DFT results

| crystal | space group | system | method | atomic magnetic moment of hydrogen [μB] |
|---|---|---|---|---|
| cubic Co | No. 225 | H atom adsorption on the (111) surface, hcp-hollow H at the step of (332) (unreconstructed, 11.3 Å terraces, close-packed B steps with triangular microfacets), 1 H/7.3 Å of step, H–Co coordination 2 (terrace) + 1 (step edge) | DFT (PBEsol) | 0.0 |